SevenNet-l3i5 (machine-learned potential) gives titanium orthosilicate (TiSiO$_4$) [P6$_3$mc] a polycrystalline shear modulus in the Voigt-Reuss-Hill approximation of 24.25 GPa, a Young's modulus (Voigt–Reuss–Hill average) of 67.56 GPa, a stiffness matrix element C11 of 140.5 GPa, a stiffness matrix element C12 of 92.49 GPa, a stiffness matrix element C13 of 83.46 GPa and a stiffness matrix element C33 of 147.4 GPa.
PBE+D3(BJ) predicts that InVTe$_3$ (indium vanadium telluride) [P3m1] (-2% isotropic strain within the (0001) plane) has a mean density of states in a window of roughly ±0.2 eV centred on E$_F$ of 0.650 states/eV per atom, a spin polarization P close to the Fermi level of 92.85 %, a maximum atom-resolved spin moment of 1.940 μB, a strain energy of 6.103 meV atom⁻¹ and a mean in-plane stress (negative in compression) of -1.591 GPa.